Computed values

PBEsol predicts that Nb<sub>2</sub>Mo<sub>4</sub>IrAl in Pm, no. 6 (remark: without LO-TO splitting) has a top optical phonon of 332 cm⁻¹.
PET-OMAD-S+D3(BJ) (machine-learned potential) predicts that SrMgPCl in P3m1, no. 156 (remark: without LO-TO splitting) has a top optical phonon of 325 cm⁻¹.
rVV10 gives ZrSnPt<sub>3</sub>Se<sub>10</sub> in P3m1, no. 156 (pressurized to 1.5 GPa) (remark: without LO-TO splitting) a top optical phonon of 244 cm⁻¹.
PET-OMAD-S (machine-learned potential) predicts that Sn<sub>2</sub>CSi in R3m, no. 160 (remark: without LO-TO splitting) has a top optical phonon of 755 cm⁻¹.
PET-MAD-S 1.6 (machine-learned potential) predicts that chalcopyrite silver aluminum telluride (remark: without LO-TO splitting) has a top optical phonon of 307 cm⁻¹.
PET-MAD-S 1.6 (machine-learned potential) predicts that RaAuOF in P4/nmm, no. 129 (remark: doubtful: it relaxed to a cell whose proportions differ from the given one's by over 8%; without LO-TO splitting) has a top optical phonon of 288 cm⁻¹.
PBEsol predicts that ScRhZnAu in Pmmm, no. 47 (remark: without LO-TO splitting) has a top optical phonon of 254 cm⁻¹.
MACE-MPA-0 (machine-learned potential) gives BaIrSiO<sub>6</sub> in P312, no. 149 (remark: without LO-TO splitting) a top optical phonon of 680 cm⁻¹.
PBEsol gives titanium orthosilicate in P6<sub>3</sub>mc, no. 186 (remark: without LO-TO splitting) a top optical phonon of 1129 cm⁻¹.
HSE06 gives Mg<sub>2</sub>HgZn<sub>5</sub>Se<sub>8</sub> in P3m1, no. 156 (remark: without LO-TO splitting) a top optical phonon of 334 cm⁻¹.
HSE06 gives InLaPt<sub>2</sub>Al<sub>2</sub> in P-3m1, no. 164 (remark: without LO-TO splitting) a top optical phonon of 309 cm⁻¹.
PBEsol gives Ti<sub>6</sub>ZnSn<sub>2</sub> in P-62m, no. 189 (remark: without LO-TO splitting) a top optical phonon of 291 cm⁻¹.